bare W(110) surface, reaction MoOF4 → MoF4* + O* at a full inhibitor layer of acetic acid (bound by AcOH → C2H3O2* + ½ H2; 7.4 per nm²), 1.48 nm² supercell by rev-vdW-DF2//r2SCAN+rVV10 (remark: not checked against measurements; from a constrained structure, not a true saddle; the inhibitors move aside, over an unknown barrier) -> apparent activation energy relative to the separated reactants 1.63 eV, shift of the transition-state energy by the inhibitor, inhibited less uninhibited surface, each at its best site 5.22 eV
amorphous Al2O3 film surface with an areal OH density of 7.2/nm², reaction O-H* + MoOF4 → O-MoOF3* + HF, 1.11 nm² supercell by r2SCAN+rVV10 (remark: this method missed its lab check on barriers; one patch of a glass that a learned potential made; other bonds change too; the slab has a lower form) -> apparent activation energy relative to the separated reactants -1.33 eV
GeSe2 in non-crystalline form, reaction Se-Se + HF → Se-F + H-Se of one molecule with one Se-Se bond, at one 2.41 Å bond picked for a low transition state and for a low product, with the attacked Se bonded to 1 Ge and 1 Se, and the leaving Se to 1 Ge and 1 Se at an angle of 86° to the bond by r2SCAN+rVV10 (remark: barely checked against measurements; a learned potential made the glass; probably about 0.2 eV too low, to judge by coupled cluster on molecules) -> reaction barrier measured from the free molecule and the empty glass 0.87 eV, barrier height from the molecule's lowest-energy configuration adjacent to the bond 1.42 eV
amorphous HfO2 film surface with an areal OH density of 6.7/nm², reaction [C2H5O]* + HfI4 → I* + [C2H5O]HfI3 at a full inhibitor layer of ethanol (bound by EtOH + OH* → C2H5O* + H2O; 5.9 per nm²), less one molecule per cell,, 1.19 nm² supercell by ωB97M-V//r2SCAN+rVV10 (remark: not checked against measurements; a lower path may exist; from a constrained structure, not a true saddle; one patch of a glass that a learned potential made; the top may be a constrained point on the way into the layer) -> apparent activation energy relative to the separated reactants -0.24 eV
bare Cu(111) surface, reaction [C2H5O]* + HfCl4 → Cl* + [C2H5O]HfCl3 at a full inhibitor layer of ethanol (bound by EtOH → C2H5O* + ½ H2; 4.7 per nm²), 1.48 nm² supercell by r2SCAN+rVV10 (remark: not checked against measurements; a lower path may exist; the top may be a constrained point on the way into the layer) -> apparent activation energy relative to the separated reactants -0.05 eV
bare Ru(0001) surface, reaction [C5H6O2]H* + Ta(NMe2)5 → [C5H6O2]Ta(NMe2)4* + HNMe2 (Ta(NMe2)5 = pentakis(dimethylamido)tantalum) at a full inhibitor layer of acetylacetone (enol) (bound by Hacac → C5H7O2* + ½ H2; 2.5 per nm²), less one molecule per cell,, 1.57 nm² supercell by optB88-vdW//r2SCAN+rVV10 (remark: not checked against measurements) -> apparent activation energy relative to the separated reactants -0.64 eV, reaction barrier from the adsorbed state 0.63 eV, adsorbed-product state energy with respect to the isolated reactants -1.62 eV, ΔE_rxn (separated reactants → separated products) -0.75 eV
amorphous Si3N4 surface with 4.3 NH2 nm⁻² and 4.3 NH nm⁻², reaction N-H* + MoO2Cl2 → N-MoO2Cl* + HCl at a full inhibitor layer of acetylacetone (enol) (bound by Hacac + NH2* → C5H7O2* + NH3; 3.4 per nm²), less one molecule per cell,, 1.16 nm² supercell by r2SCAN+rVV10 (remark: not checked against measurements; its edge-sharing tetrahedra may be unusually reactive; one patch of a glass that a learned potential made; the slab has a lower form) -> apparent activation energy relative to the separated reactants 0.13 eV, reaction barrier from the adsorbed state 1.16 eV, adsorbed-product state energy with respect to the isolated reactants 0.02 eV, ΔE_rxn (separated reactants → separated products) 0.40 eV
bare Mo(110) surface, reaction Ru(tmm)(CO)3 → C7H5O3Ru* + H* (by C-H scission; Ru(tmm)(CO)3 = tricarbonyl(trimethylenemethane)ruthenium) at a full inhibitor layer of pyridine (bound by pyridine → C5H4N* + ½ H2; 4.6 per nm²), 1.54 nm² supercell by optB88-vdW//r2SCAN+rVV10 (remark: not checked against measurements) -> apparent activation energy relative to the separated reactants 2.15 eV, reaction barrier from the adsorbed state 2.76 eV, shift of the transition-state energy by the inhibitor, inhibited less uninhibited surface, each at its best site 6.43 eV, adsorbed-product state energy with respect to the isolated reactants 0.98 eV